Sc2TcAg (space group P4/mmm) by r²SCAN+rVV10 -> net magnetic moment μ 0.00 μ_B/atom
Ca2ZnO3 (space group Cmc21) by r2SCAN meta-GGA -> net magnetic moment μ 0.00 μ_B/atom
Li2Zr4O9 (space group P-3c1) by HSE06 hybrid DFT -> net magnetic moment μ 0.00 μ_B/atom
UIrSi (space group Pnma) by r²SCAN+rVV10 -> net magnetic moment μ 0.00 μ_B/atom
PdGe32Si31 (space group P-43m) by r2SCAN meta-GGA -> net magnetic moment μ 0.00 μ_B/atom
BaAg3Sb2 (space group C2/m) by r²SCAN+rVV10 -> net magnetic moment μ 0.00 μ_B/atom
NaLiBeF4 (space group Pnma) by r2SCAN meta-GGA -> net magnetic moment μ 0.00 μ_B/atom
Na32Mn7TiO32 (space group P1) by r²SCAN+U (remark: the magnetic order is undecided) -> net magnetic moment μ 0.29 μ_B/atom
NbGeSb (space group P4/nmm) by DFT-LDA -> net magnetic moment μ 0.00 μ_B/atom
ScAsO3 (space group R3m) by HSE06 hybrid DFT -> net magnetic moment μ 0.00 μ_B/atom
KCl by r²SCAN+rVV10 -> net magnetic moment μ 0.00 μ_B/atom
HoCl2F (space group C2/c) by r²SCAN+rVV10 (remark: 4f moments left out) -> net magnetic moment μ 0.00 μ_B/atom
PdSe (space group P42/m) by r²SCANh -> net magnetic moment μ 0.00 μ_B/atom
La5Sb4S (space group R-3m) by r²SCAN+rVV10 -> net magnetic moment μ 0.00 μ_B/atom
Ti3Al (space group P63/mmc) by GGA-PBEsol -> net magnetic moment μ 0.00 μ_B/atom
spinel Y2ZnSe4 by r²SCAN+rVV10 -> net magnetic moment μ 0.00 μ_B/atom
PrRu2B (space group Pnma) by r2SCAN meta-GGA (remark: 4f moments left out) -> net magnetic moment μ 0.00 μ_B/atom
BaNdGaO4 (space group P212121) by HSE06 hybrid DFT (remark: 4f moments left out) -> net magnetic moment μ 0.00 μ_B/atom
Hf2MoC3 (space group P-3m1) by DFT-LDA -> net magnetic moment μ 0.00 μ_B/atom
MgFeIr (space group P4/nmm) by r2SCAN meta-GGA (remark: the magnetic order is undecided) -> net magnetic moment μ 1.16 μ_B/atom
CrIn15Sb8P8 (space group C2) by r²SCAN+rVV10 (remark: the magnetic order is undecided) -> net magnetic moment μ 0.09 μ_B/atom
Mg2Zn3SeS4 (space group I-4m2) by r2SCAN meta-GGA -> net magnetic moment μ 0.00 μ_B/atom
CaGa2O(BO3)2 (space group R32) by HSE06 hybrid DFT -> net magnetic moment μ 0.00 μ_B/atom
MgAl2GeN4 (space group I-42m) by r²SCANh -> net magnetic moment μ 0.00 μ_B/atom